{"compound": "Ti3SiO", "space_group": "Cmcm", "system": "(131) surface", "method": "r2SCAN+rVV10", "surface energy [J/m²]": 2.19}
{"compound": "NiSi₈As₈S₇", "space_group": "#1", "system": "(011̄)-oriented surface, no spin", "method": "r2SCAN+rVV10", "surface energy [J/m²]": 0.19}
{"compound": "seligmannite CuPbAsS₃", "system": "(011)-oriented surface", "method": "r2SCAN+rVV10", "surface energy [J/m²]": 0.47}
{"compound": "PbGe₃", "space_group": "#115", "system": "(001)-oriented surface", "method": "r2SCAN+rVV10", "surface energy [J/m²]": 0.78}
{"compound": "TaCu₃Se₃S", "space_group": "#160", "system": "(101̄1)-oriented surface", "method": "r2SCAN", "surface energy [J/m²]": 0.47}
{"compound": "pyrochlore Sn₂Lu₂O₇", "system": "(111)-oriented surface", "method": "r2SCAN+rVV10", "remark": "may be polar", "surface energy [J/m²]": 1.76}
{"compound": "Ru₂CeCP", "space_group": "#63", "system": "(110)-oriented surface", "method": "r2SCAN", "surface energy [J/m²]": 1.77}
{"compound": "Mn₃Ti₂Si", "space_group": "#194", "system": "(101̄2)-oriented surface", "method": "r2SCAN", "surface energy [J/m²]": 2.27}
{"compound": "Y₄N₃", "space_group": "#166", "system": "(011̄5)-oriented surface", "method": "r2SCAN+D4", "surface energy [J/m²]": 1.37}
{"compound": "ScBiO₄", "space_group": "#13", "system": "(111̄)-oriented surface", "method": "r2SCAN", "surface energy [J/m²]": 1.18}
{"compound": "Y₄TeS₂", "space_group": "#166", "system": "(101̄4)-oriented surface", "method": "r2SCAN", "surface energy [J/m²]": 0.85}
{"compound": "Al₃Co₄Fe", "space_group": "#123", "system": "(103)-oriented surface", "method": "r2SCAN", "surface energy [J/m²]": 2.51}
{"compound": "famatinite Cu3SbS4", "space_group": "I-42m", "system": "(111) surface", "method": "RPBE", "surface energy [J/m²]": 0.13}
{"compound": "Ga₂Ta", "space_group": "#65", "system": "(511)-oriented surface", "method": "r2SCAN", "surface energy [J/m²]": 1.18}
{"compound": "MoBe₁₅O₁₆", "space_group": "#8", "system": "(041)-oriented surface", "method": "r2SCAN", "remark": "may be polar", "surface energy [J/m²]": 0.95}
{"compound": "Cu₂SiS₃", "space_group": "#36", "system": "(010)-oriented surface", "method": "r2SCAN", "surface energy [J/m²]": 0.40}